| Crystal | Symmetry | Method | Bulk modulus [GPa] | experiment |
|---|---|---|---|---|
| spinel Ge3N4 | - | optB88-vdW | 195 | bulk modulus = 296 GPa (γ) |
| tetragonal In6ScBN8 | P-42m | GFN1-xTB (tight binding) | 98 | - |